Computed values

RbLiTiTe₃ (P2₁/m, #11); r2SCAN+rVV10; electron occupation of the 4p subshell per rubidium atom 6.0; mean energy of the filled rubidium 4p states measured from the valence band edge -11.71 eV; electron occupation of the 3d subshell per titanium atom 2.7; mean energy of the filled titanium 3d states measured from the valence band edge -2.37 eV; electron occupation of the 5s subshell per tellurium atom 1.8; mean energy of the filled tellurium 5s states measured from the valence band edge -10.81 eV
Ni8Ga2Sb (C2/m); DFT (r2SCAN); electron occupation of the 3d subshell per nickel atom 8.9; DOS-weighted average of E − E_F over occupied Ni 3d states -1.87 eV; electron occupation of the 4s subshell per gallium atom 1.2; DOS-weighted average of E − E_F over occupied Ga 4s states -7.68 eV; electron occupation of the 4p subshell per gallium atom 2.6; DOS-weighted average of E − E_F over occupied Ga 4p states -4.31 eV
Rb₆PbF₁₂ (R3̄, #148); DFT (r2SCAN); electron occupation of the 2p subshell per fluorine atom 5.6; DOS-weighted average of E − E_F over occupied F 2p states -2.29 eV
Ti6IrTe2 (P-62m); DFT (r2SCAN); electron occupation of the 5p subshell per tellurium atom 4.4; DOS-weighted average of E − E_F over occupied Te 5p states -5.30 eV